Calculated properties

Task: estimate the DFT-r2SCAN result for AlGaO$_8$Ta$_2$ (No. 82).
Answer: density 8.30 g cm⁻³ and E$_{coh}$ 6.66 eV atom⁻¹

Task: estimate the DFT-r2SCAN result for CuIrO$_2$ (No. 8).
Answer: net magnetization 0.0 μ_B/atom

Q: What does r2SCAN+rVV10 give for As$_2$Ba$_4$Te (No. 81)?
A: The formation energy from the elements is -1.6 eV atom⁻¹.

Q: What does DFT-r2SCAN give for BaO$_3$Os (No. 194)?
A: The maximum magnetic moment on an individual atom is 0.57 μB, the μ_0M_s is 0.00 T, the absolute DOS spin polarization at E$_F$ is 0.00 % and the FM stabilisation energy against the most favourable competing order is -10 meV per magnetic atom.